Simulation summary

Q: What does HSE06 hybrid DFT give for a pair made of In replacing Hf and a H interstitial defect (In_Hf–H_i) in monoclinic hafnium(IV) oxide (P21/c, monoclinic) (charge +1, spin 1/2, about C1 symmetry, nucleus: Hf with 7 O at 2.05 to 2.27 Å, 2.11 Å from the atom with the most spin) (remark: the isotropic part lacks core polarization)?
A: The ¹⁷⁷Hf A-tensor eigenvalue of smallest magnitude is -15.1 MHz, the ¹⁷⁷Hf A-tensor eigenvalue of intermediate magnitude is -15.7 MHz and the hafnium-177 hyperfine interaction tensor eigenvalue farthest from zero is -17.4 MHz.

Q: What does HSE06 hybrid DFT give for F on O's site next to Hf on Si's site in alpha-quartz SiO2 (P3221) (charge 0, spin 1/2, about C1 symmetry, nucleus: Hf with 3 O at 1.91 to 1.92 Å and 1 F at 1.99 Å, part of the defect, 2.94 Å from the atom with the most spin) (remark: this charge is never the stable one; the isotropic part lacks core polarization)?
A: The ¹⁷⁷Hf A-tensor eigenvalue of smallest magnitude is 140 MHz, the ¹⁷⁷Hf A-tensor eigenvalue of intermediate magnitude is 142 MHz and the hafnium-177 hyperfine interaction tensor eigenvalue farthest from zero is 191 MHz.